Q: What does DFT-PBEsol give for Mg4CdZnO6 in #12?
A: The static dielectric constant is 16.6.

Q: What does DFT-PBEsol give for CaO2 in #63 (-3% (001) biaxial strain)?
A: The energy relative to the unstrained cell is 15.46 meV/atom and the mean in-plane stress, positive in tension is -6.037 GPa.